DFT results

- tetragonal LiYF$_4$, (001) surface, 13.3 Å film: MGGAC IP 9.5 eV
- B11 TiAu (P4/nmm), Mo substituting for Ti, 1 in 16: r2SCAN+SOC D(E) averaged from about 0.4 eV below to about 0.4 eV above E$_F$ 0.558 states/eV per atom
- Y$_2$Ni$_2$Sn, (010)-oriented slab, about 11 Å thick: r²SCAN D(E) averaged from about 0.2 eV below to about 0.2 eV above E$_F$ 0.656 states/eV per atom
- Ca$_2$Au$_3$InAl$_4$ (P$\bar{4}$m2, #115), neutral Au-site vacancy (4-fold site), 30-atom cell: HSE12s D(E) averaged from about 0.4 eV below to about 0.4 eV above E$_F$ 0.372 states/eV per atom
- Zr$_2$InC (R$\bar{3}$m, #166), neutral In-site vacancy, 52-atom cell: r²SCAN D(E) averaged from about 0.4 eV below to about 0.4 eV above E$_F$ 0.345 states/eV per atom
- Ir$_2$CoZn (R3m, #160): r²SCAN lowest zone-center optical phonon frequency (negative if imaginary) 61.86 1/cm
- CsPS3 (Immm): MS1 formation energy per atom -0.8 eV atom⁻¹
- BaRuIrAs$_2$ (I$\bar{4}$m2, #119), (100) surface, 6.1 Å film: HSE06 D(E) averaged from about 0.2 eV below to about 0.2 eV above E$_F$ 0.334 states/eV per atom
- Ir$_2$Si (Pnma, #62), (010) surface, 6.0 Å film: TM work function Φ 5.1 eV
- ZrMoHfTaC$_2$N$_2$ (C2/m, #12): r2SCAN+rVV10 (remark: doubtful: it includes the strain energy of another functional's geometry) formation energy per atom -1.1 eV atom⁻¹
- Mg$_3$Ge$_2$ (P4$_3$2$_1$2, #96), substitutional In impurity at the Ge site, 1 in 16: PBEsol D(E) averaged from about 0.4 eV below to about 0.4 eV above E$_F$ 0.308 states/eV per atom
- MgSnGe$_2$O$_6$ (R3, #146), freestanding sheet, 1 layer: HISS (remark: doubtful) IP 6.9 eV
- Ti$_8$SiC$_3$ (R$\bar{3}$m, #166), substitutional Hf impurity at the Ti site (3-fold site), 1 in 16: r2SCAN+SOC substitution energy E$_{sub}$ -0.4 eV
- Ti$_2$Pd$_2$In, (100)-oriented slab, about 11 Å thick (on the ordered crystal's own axes), with Pt for the outermost Pd: r²SCAN calculated energy gap 0.0 eV
- Pd$_5$Cd (C2/m, #12): PBEsol D(E) averaged from about 0.4 eV below to about 0.4 eV above E$_F$ 1.196 states/eV per atom, Hill-averaged shear modulus G$_H$ 55.59 GPa, aggregate Young's modulus Y (VRH) 151.2 GPa, Poisson's ratio (Voigt–Reuss–Hill average) 0.360, polycrystalline P-wave velocity 4.643 km/s, polycrystalline shear wave velocity 2.172 km/s
- LuAg$_4$ (I4/m, #87): r2SCAN+SOC D(E) averaged from about 0.2 eV below to about 0.2 eV above E$_F$ 0.307 states/eV per atom
- NbV4Mn5 (P4/mmm), (101) surface, 5.6 Å film: PBEsol work function Φ 4.0 eV
- CrIrGa$_2$ (Fm$\bar{3}$m, #225), substitutional Ru impurity at the Ir site, 1 in 8: PBEsol D(E) averaged from about 0.4 eV below to about 0.4 eV above E$_F$ 0.508 states/eV per atom, spin polarisation near the Fermi level -26.48 %, total spin moment per cell 23.38 μ_B, maximum spin magnetic moment on a single atom 2.805 μ_B
- Ti$_6$PdBi (Pm$\bar{3}$, #200), substitutional Pb impurity at the Bi site, 1 in 4: HSE06 D(E) averaged from about 0.4 eV below to about 0.4 eV above E$_F$ 0.662 states/eV per atom
- W$_2$CoPt (I4/mmm, #139), (100) surface, 9.4 Å film: r²SCAN D(E) averaged from about 0.2 eV below to about 0.2 eV above E$_F$ 0.878 states/eV per atom
- HfFePtAl (F$\bar{4}$3m, #216): MACE-MPA-0 (machine-learned potential) formation energy per atom -0.7 eV atom⁻¹
- CaLa$_4$N$_4$ (I4/m, #87), (001) surface, 7.9 Å film: AM05 (remark: doubtful: it includes the strain energy of another functional's geometry) surface energy per unit area 0.8 J m-2
- SrInB$_2$O$_6$ (R$\bar{3}$, #148), substitutional Ge impurity at the B site, 1 in 8: v2-sregTM D(E) averaged from about 0.4 eV below to about 0.4 eV above E$_F$ 0.439 states/eV per atom
- ordered W$_{0.5}$Mo$_{1.5}$N (P$\bar{4}$m2, #115), neutral interstitial N, 24-atom cell, from the pure elements: SCAN+rVV10 (remark: doubtful: it includes the strain energy of another functional's geometry) formation enthalpy -0.6 eV
- Ge$_7$SbSi$_{16}$ (P$\bar{3}$m1, #164), far pair: r²SCAN defect–defect interaction energy (negative if attractive) 0.121 eV
- ordered Cd$_{0.125}$Zn$_{0.875}$S$_{0.875}$Se$_{0.125}$ (P3m1, #156), substitutional P impurity at the Se site, 1 in 4: r²SCAN substitution energy E$_{sub}$ 1.7 eV
- ordered In$_{0.6}$Ga$_{0.4}$As$_{0.6}$Sb$_{0.4}$ (Imm2, #44), (010) surface, 4.3 Å film: PET-OMAD-S (machine-learned potential) surface energy per unit area 0.4 J m-2
- ordered In$_{0.75}$Ga$_{0.25}$As$_{0.75}$Sb$_{0.25}$ (P1, #1), substitutional Al impurity at the Ga site, 1 in 4: PBEsol calculated gap between the highest occupied and lowest unoccupied levels 0.000 eV
- CoCu2 (I4/mmm), (001) surface, 11.0 Å film: PBEsol mean nearest-neighbour distance 2.452 Å, z$_{max}$ − z$_{min}$ of the slab's atomic positions 9.048 Å, minimum nearest-neighbour distance 2.452 Å
- Hf6TiN7 (R-3), neutral N vacancy (next to 6 Hf), 28-atom cell, from the pure elements: mBEEF (remark: doubtful: it includes the strain energy of another functional's geometry) formation enthalpy 3.4 eV
- InGa$_5$As$_4$Sb$_2$ (P3m1, #156), neutral As antisite on the Ga site (site 2 of 5), 36-atom cell: SCAN (remark: doubtful) total spin moment per cell 0.352 μ_B, maximum spin magnetic moment on a single atom 0.095 μ_B
- SrLaAgSe$_3$ (P2$_1$/m, #11): WC m$_h$* (harmonic average over directions) 0.473 m_e